Calculated properties

A Sb substitutional on Mg in Li2MgCl4 (Cmmm) (1 in 4) was studied in DFT-LDA, where its total magnetic moment per cell equals 1 μB and its max. atomic spin moment ms equals 0.647 μB. Ba3ScIr2O9 (P-3m1) was studied in HSE03, where its max. atomic spin moment ms equals 0.879 μB. Within DFT (PBEsol), Zr2TaGe2 (P4/mbm) is found to have a mean atomic volume of 18 A^3/atom. Be2Zn3SSe4(010) surface (Cm) (3.8 Å film) was studied in DFT (PBEsol), where its IP equals 6.1 eV. An atomically thin sheet of 1T''-VTe2 (2 layers) was studied in rVV10 (remark: doubtful), where its density of electronic states g(E) within roughly 0.2 eV on either side of the Fermi level equals 0.715 states/eV per atom, its spin polarization near the Fermi level equals -10.91 % and its max. atomic spin moment ms equals 0.926 μB. A neutral Se-on-Au antisite in Cs5AuO2Se (P4/mmm) (36-atom cell) was studied in HSE06 hybrid DFT (remark: doubtful: differences from other cells or methods may come from unequal k-meshes, smearings or other settings), where its theoretical widest gap in the density of states around EF equals 1.165 eV and its theoretical occupied-unoccupied gap equals 1.165 eV. ScHfP2(10-10) surface (R-3m) (10.6 Å film) was studied in optPBE-vdW, where its workfunction equals 4.3 eV. The (100) surface of FrRb4H5 (Immm) (4.2 Å film) was studied in r2SCAN meta-GGA, where its IP equals 3.3 eV. Within DFT (PBEsol), a neutral Cr interstitial in CsCr5Se8 (C2/m) (28-atom cell) (remark: doubtful: it relaxed to a cell whose proportions differ from the given one's by over 8%) is found to have a total magnetic moment per cell of 34.66 μB and a max. atomic spin moment ms of 3.403 μB. Rb2TiF5 (Immm) was studied in SevenNet-l3i5 (machine-learned potential), where its modulus of rigidity (Hill average) equals 11.38 GPa, its VRH Young's modulus equals 30.66 GPa, its Poisson's ratio (Voigt–Reuss–Hill average) equals 0.347, its longitudinal sound velocity vl (polycrystalline) equals 3.809 km s⁻¹, its transverse acoustic velocity vT in polycrystalline form equals 1.843 km s⁻¹ and its Debye temperature from elastic constants equals 229.3 K. Pb3S2Te (P-1) was studied in r2SCAN meta-GGA, where its theoretical widest gap in the density of states around EF equals 0.865 eV and its theoretical occupied-unoccupied gap equals 0.865 eV. Within DFT (PBEsol), Be substituting for C in C (Fd-3m) (1 in 54) (remark: doubtful) is found to have a substitutional energy of 4.9 eV. K3BAs2(110) surface (C2/c) (6.3 Å film) was studied in HSE06 hybrid DFT, where its theoretical bandgap energy equals 1.7 eV. The (100) surface of Cd4HgSe5 (I-4m2) (6.5 Å film) was studied in HSEsol, where its IP equals 6.1 eV. Within DFT-LDA, Ag2In(001) surface (Cmcm) (12.0 Å film) is found to have a theoretical bandgap energy of 0.0 eV. Cs2UBr6 (Fm-3m) was studied in HSE06 hybrid DFT (remark: doubtful: it includes the strain energy of another functional's geometry), where its formation energy from the elements equals -2.0 eV per atom.